First-principles data

| Formula | Symmetry | Theory | Remark | Energy of mixing ΔE_mix (reference states: CdTe and CdSe, both in space group Fm-3m) [meV/atom] |
|---|---|---|---|---|
| cubic Cd4TeSe3 | Pm-3m | PBEsol | doubtful: the cell and its end members may not have kept one structure | 28.50 |